Calculated properties

At the HSE level, a vacancy of B beside O on N's site in free-standing monolayer h-BN (remark: may be a broken-symmetry spin state; such sites, shapes and spins missed their lab check) shows a net spin magnetic moment (q = 0) of 0.0 Bohr magnetons. At the HSE level, C_i near the SiO2/Si(001) interface in model 2 (1.3 Å into the Si from interface 1, bonded to 3 Si at charge +1, bonded to 3 Si at charge -2) (remark: one site in one model) shows a total spin magnetisation in charge state 0 of 0.00 Bohr magnetons, a nearest-neighbor distance of the C atom, to Si, charge state 0 of 1.745 Å and an IAO charge of the C atom, charge state 0 of -1.25 e. According to HSE06+D3(BJ), an O vacancy near the interface of amorphous HfO2 on monolayer WS2 (3.0 Å into the amorphous HfO2 from interface 2, at a site bonded to 4 Hf) (remark: one site in one model) has a total spin magnetisation in charge state +1 of 1 Bohr magnetons, a minimum Hf–Hf distance across the vacancy (q = +1) of 3.30 Å and a maximum on-site spin moment from Hirshfeld partitioning, on Hf, charge state +1 of 0.28 Bohr magnetons. At the HSE level, interstitial H near the interface of pseudomorphic Al0.25Ga0.75As on GaAs(001) (7.0 Å into the GaAs from interface 2, bonded to 1 As + 1 Ga at charge +1, bonded to 1 Ga at charge -1) (remark: one site in one model) shows a total spin magnetisation in charge state +1 of 0.00 Bohr magnetons, a nearest-neighbor distance of the H atom, to As, charge state +1 of 1.527 Å and an IAO charge of the H atom, charge state +1 of -0.05 e.